DFT results

Ru(0001)-p(2×2)-O (θ = 1/4, hcp sites), surface Ru atom (bonded to O and 9 Ru, and to Si of the adsorbate; 1.1 Å below the adsorbate-free surface's top heavy atom) beside the adsorbed product of the step Si2Cl6 → SiCl3* + SiCl3* (SiCl3 = trichlorosilyl), coverage 0.99 × 10¹⁴ cm⁻² / PBEsol ΔSCF on r²SCAN+rVV10 geometries (remark: its lab check passed, but had no case like this; the product may have lower forms) / Ru 3d5/2 core-level binding energy relative to EF (calibrated against one experimental peak) 280.01 eV / Ru 3d5/2 core-level shift with respect to the substrate line 0.01 eV